DFT results

| compound | space group | case | theory | remark | relative energy vs. Fd-3m ordering [meV/atom] |
|---|---|---|---|---|---|
| NaTl | P4/mmm | P4/mmm order | GGA-PBE | doubtful | 42.35 |